Calculated properties

r2SCAN+rVV10 run on SnPbLi2S2Se2 (No. 111), P2 order with 67% unlike pairs (remark: doubtful: it includes the strain energy of another functional's geometry) finished: E_f = -0.9 eV per atom
HSE06 run on Mn4FeRu3Ni4Ga4 (P-43m), +1.5% uniaxial strain along [111] finished: magnetic moment per atom = 1.2 Bohr magnetons per atom
MS0 run on wolframite WNiO4 (remark: not the ground state) finished: computed band gap Eg = 1.7 eV [lab value: band gap = 2.97 eV (wolframite)]
optPBE-vdW run on GeCu3O4 (No. 7), on the lattice of SnCu3O4 finished: magnetic moment per atom = 0.1 Bohr magnetons per atom
B3PW91 run on PtPbO4 (No. 109), on the lattice of SnPtO4 finished: computed minimum direct band gap = 2.721 eV
MS0 run on Al5NiRu5Nb (No. 119) finished: E_f = -0.8 eV per atom
PBEsol+SOC run on Gd2O3 (No. 194) finished: magnetic moment per atom = 2.8 Bohr magnetons per atom
r2SCAN+D3(BJ) run on PtS2 (P-3m1), on the lattice of NiS2 (remark: doubtful: the gap is so narrow that the bands may be crossed or inverted) finished: computed minimum direct band gap = 0.533 eV